Relaxed structures from a DFT study of the aqueous cleavage of the Si-O bond of Si(OH)3-OH by water; 4 further explicit waters

They can include metastable forms and fragments. Learned potentials proposed many of the starting structures.

The reactants' complex (14 H, 9 O and 1 Si atoms, singlet), relaxed in B3LYP-D4 in a continuum of water:
24
pbc="F F F"
O -0.504 2.152 -2.994
Si 0.011 1.189 -1.772
O 1.456 1.831 -1.369
O 0.098 -0.347 -2.319
O -0.973 1.258 -0.456
O -0.804 -1.836 1.522
O 0.191 0.682 1.987
O 2.522 0.275 0.615
O -2.708 -0.745 -0.126
O 1.169 -1.973 -0.455
H -1.382 1.999 -3.371
H 1.963 1.349 -0.67
H 0.456 -1.02 -1.675
H -1.685 0.561 -0.376
H -0.466 -0.991 1.903
H -0.92 -2.445 2.267
H 0.002 1.297 2.711
H -0.258 1.048 1.187
H 3.38 0.408 1.044
H 1.834 0.456 1.299
H -3.515 -0.508 0.356
H -2.153 -1.242 0.521
H 1.804 -1.331 -0.072
H 0.482 -2.067 0.242

The products' complex (14 H, 9 O and 1 Si atoms, singlet), relaxed in B3LYP-D4 in a continuum of water:
24
pbc="F F F"
O 2.162 0.178 -0.007
Si 1.522 -1.307 -0.249
O 0.942 -1.533 -1.751
O 0.33 -1.578 0.85
O 0.365 1.999 0.909
O -2.299 -1.14 0.164
O -0.354 0.518 -2.891
O -1.738 1.363 -0.683
O 0.264 0.125 2.915
O 2.713 -2.43 -0.138
H 1.56 0.903 0.298
H 0.462 -0.777 -2.188
H 0.317 -1.016 1.676
H 0.549 2.949 0.946
H -2.047 0.47 -0.369
H -2.573 -1.717 -0.564
H -0.874 0.922 -2.154
H 0.268 1.207 -3.17
H -2.531 1.917 -0.753
H -0.442 1.889 0.342
H 0.238 0.926 2.34
H -0.585 0.117 3.384
H 3.123 -2.578 0.726
H -1.371 -1.405 0.369

An intermediate (14 H, 9 O and 1 Si atoms, singlet), relaxed in B3LYP-D4 in a continuum of water:
24
pbc="F F F"
O -2.709 -1.787 0.122
Si -1.311 -0.841 0.117
O -2.059 0.448 1.08
O -0.176 -0.986 1.356
O -0.501 -2.052 -0.905
O 2.771 0.853 -0.448
O -0.462 2.416 1.846
O 2.122 -1.628 -1.263
O 0.589 2.169 -0.469
O -1.035 0.298 -1.143
H -3.406 -1.436 0.694
H -2.783 0.898 0.623
H 0.508 -1.641 1.162
H -0.698 -2.967 -0.663
H 2.538 -0.074 -0.738
H -0.083 1.468 -0.806
H 0.1 2.121 2.58
H -1.088 1.651 1.658
H 2.316 -1.758 -2.204
H 1.146 -1.818 -1.164
H 0.28 2.355 0.496
H 1.495 1.67 -0.426
H -0.693 -0.118 -1.949
H 3.14 0.761 0.444

An intermediate (14 H, 9 O and 1 Si atoms, singlet), relaxed in B3LYP-D4 in a continuum of water:
24
pbc="F F F"
O 3.327 0.603 0.071
Si 1.843 -0.149 -0.414
O 2.193 -1.681 0.169
O 1.979 0.174 -2.052
O 0.188 -0.941 -0.916
O -1.241 -2.116 0.994
O -3.14 1.379 0.008
O -1.362 0.455 1.881
O 0.941 0.906 0.544
O -1.58 0.611 -2.089
H 4.133 0.237 -0.32
H 3.026 -1.717 0.661
H 2.742 0.73 -2.267
H -1.358 -1.285 1.514
H -0.725 -2.707 1.563
H -0.47 -0.334 -1.376
H -2.578 1.062 0.758
H -3.95 0.85 0.056
H -1.305 0.803 2.783
H -0.312 -1.434 -0.201
H 1.495 1.549 1.011
H -0.493 0.663 1.446
H -1.175 1.41 -2.459
H -2.179 0.932 -1.364
